Task: estimate the transition-state theory on optB88-vdW//r2SCAN+rVV10 (no better than guessing on published processes) result for the initial uptake of tricarbonyl(cycloheptatriene)molybdenum after the inhibitor pyridine (100 Pa; a full layer wherever it stays) on uncovered Mo(110) vs. NH2/NH-terminated amorphous Si3N4 (4.3 and 4.3 per nm² respectively) (10 Pa precursor partial pressure) (remark: r2SCAN+rVV10 missed its lab check on sticking probabilities; first steps on ideal surfaces, not a film's selectivity; one patch of a glass that a learned potential made; the slab has a lower form; this approach missed its lab check on selectivity; uptake on Mo(110) is rough).
Answer: log10(R_Mo(110)/R_Si3N4) for uptake at 150 °C -27.4, log10(R_Mo(110)/R_Si3N4) for uptake at 250 °C -22.5 and log10(R_Mo(110)/R_Si3N4) for uptake at 350 °C -19.2